Calculations on the reaction [C2H3O2]* + Hf(NEtMe)4 → NEtMe* + [C2H3O2]Hf(NEtMe)3 (Hf(NEtMe)4 = tetrakis(ethylmethylamido)hafnium) at a full inhibitor layer of acetic acid (bound by AcOH + NH2* → C2H3O2* + NH3; 4.3 per nm²) on amorphous Si₃N₄ with surface densities of 4.3 NH₂ and 4.3 NH per nm² (lateral cell area 1.16 nm², under 10 Pa of gas) with transition-state theory on r²SCAN+rVV10 (remark: not checked against measurements; crowded by its periodic images; from a constrained structure, not a true saddle; its edge-sharing tetrahedra may be unusually reactive; one patch of a glass that a learned potential made; the slab has a lower form; with estimated vibrations) yield a lg(r_net / s⁻¹) per site, competing pathways excluded, T = 150 °C of -28.0, a lg(r_net / s⁻¹) per site, competing pathways excluded, T = 250 °C of -23.9 and a lg(r_net / s⁻¹) per site, competing pathways excluded, T = 350 °C of -21.2.